First-principles data

When Sn2In2Te5 [P-3m1] is calculated with LDA, the formation energy from the elements is -0.3 eV/atom.